DFT results

HSE06 hybrid DFT gives a sheet of cadmium dibromide (in the CdCl2 lattice) a calculated minimum direct band gap of 4.630 eV.
rev-vdW-DF2 predicts that 6R-plumbous iodide (remark: doubtful) has a mh* (harmonic average over directions) of 0.824 m₀.
r2SCAN meta-GGA gives Ti5TaAl2C4 (space group P3m1) (+1.2% biaxial strain in the (0001) plane) an average volume per atom of 13.0 Å³/atom.
DFT (PBE) gives LaScGa2O6 (space group P4/mmm, tetragonal) a lowest optical phonon frequency at Γ (imaginary shown as negative) of -275.5 cm⁻¹, a direction-averaged optical dielectric constant of 6.077, a mean long-wavelength refractive index of 2.465 and a refractive index difference ne − no of -0.043.
PBE+U gives MnInFeO4 (space group Imma, orthorhombic) a net magnetization of 0.00 μB per atom.
SevenNet-l3i5+D3(BJ) (machine-learned potential) predicts that As2Te2O (space group R3m) has a lowest optical phonon frequency at Γ (imaginary shown as negative) of -326.2 cm⁻¹.
PBE+D3(BJ) predicts that Hf2ZrSe6 (space group P-3m1, trigonal) (-1.2% isotropic strain within the (0001) plane) has an E(ε) − E(0) of 3.350 meV/atom and an average of the two in-plane principal stresses (tension taken as positive) of -1.744 GPa.
r2SCAN meta-GGA predicts that rutile-type ZrO2 (space group P42/mnm) has a formation energy from the elements of -3.74 eV per atom. Experimentally, ZrO2 (phase not stated) has a formation enthalpy of -1086 kJ/mol, or -3.751 eV/atom (298 K).
rev-vdW-DF2 gives PbCdS2 (space group Cm) (at 1.5 GPa) an average volume per atom of 23.0 Å³/atom.
PET-MAD-S 1.6 (machine-learned potential) predicts that zinc silicon diphosphide (space group Ama2, orthorhombic) has an average volume per atom of 19.0 Å³/atom.
r2SCAN meta-GGA predicts that BST 50/50 (space group Amm2, orthorhombic) (pressurized to 6 GPa) (remark: doubtful) has a mh* (harmonic average over directions) of 1.150 m₀.
WC predicts that Cd2MgF6 (space group P-3m1, trigonal) (remark: doubtful) has a mh* (harmonic average over directions) of 8.598 m₀.
DFT (PBEsol) gives AlIn2GaAs4 (space group P-42m, tetragonal) (under uniaxial strain of +0.8% in the [001] direction) (remark: doubtful: the gap is so narrow that the bands may be inverted) a mh* (harmonic average over directions) of 0.045 m₀.
SevenNet-0 (machine-learned potential) predicts that PbSrHf2O6 (space group P4/mmm, tetragonal) has a lowest optical phonon frequency at Γ (imaginary shown as negative) of -145.6 cm⁻¹.
DFT (PBEsol) gives RhAl3 (space group P-6m2, hexagonal) a mass per unit volume of 5.039 g/cm^3, a mean NN distance of 2.595 Å, a length of lattice vector a of 2.903 Å, a c of 8.299 Å and an average distance from the Rh site to its 6 nearest neighbors of 2.520 Å.
MACE-MPA-0 (machine-learned potential) predicts that Pt7GeSi (space group P3m1, trigonal) (remark: without LO-TO splitting) has an ω_max(Γ) of 299 cm⁻¹.